r2SCAN on r2SCAN+rVV10 geometries run on Ge(111) with a full monolayer of Cl, one bound to each top Ge atom, surface Ge atom (bonded to 4 Ge; 2.9 Å below the surface's top heavy atom; one of 9 alike) finished: Bader charge of Ge (ground state) = -0.01 e, Bader charge of Ge (with the core hole, counting its charge) = -0.36 e